Simulation summary

Task: estimate the r²SCAN+rVV10 on rescaled rev-vdW-DF2 geometries result for outward B diffusion at stepped Rh(211) (1.4 B atoms/nm², from the lowest-energy site at a depth of 2.15–4.3 Å to the lowest-energy site within 2.15 Å below the surface) (remark: not checked against measurements; the slab may have a lower magnetic state).
Answer: overall energy barrier without zero-point correction 1.95 eV

Task: estimate the rev-vdW-DF2 result for inward H diffusion at stepped Ir(211) (initial state: most stable surface site, final state: most stable subsurface site down to 2.15 Å, moving atom: the most weakly adsorbed of 11 H per cell (15.1 nm⁻²), others remain adsorbed) (remark: not checked against measurements; a lower route may have been missed).
Answer: overall energy barrier without zero-point correction 1.35 eV, ZPE correction to E_a 0.01 eV and ν_0(300 °C) 8.6e+12 s⁻¹